## monoclinic zirconium oxide in P21/c, No. 14, Ga_Zr-V_O associate, charge -2, spin 1/2, on the O site with 3 Zr at a mean 2.09 Å, about C1 symmetry, nucleus: Zr with 6 O at 2.11 to 2.26 Å, with the most spin
r2SCAN on HSE06 geometries results
remark: hardly checked against measurements for such a metal; the orbital term is left out, and may be large; the isotropic part lacks core polarization; in a test radical the isotropic part was over 25% off the all-electron value
b(⁹¹Zr) (axial hf coupling, A∥ = a + 2b): 10.4 MHz

## ordered Hf0.5Zr0.5O2 in Pc, No. 7, Si_Hf-O_i associate, polar orthorhombic phase, Hf and Zr in alternate (001) planes, charge +1, spin 1/2, about C1 symmetry, nucleus: Zr with 7 O at 2.03 to 2.31 Å, 2.91 Å from the atom with the most spin
HSE06 results
remark: this charge is never the stable one; the isotropic part lacks core polarization
b(⁹¹Zr) (axial hf coupling, A∥ = a + 2b): -1.79 MHz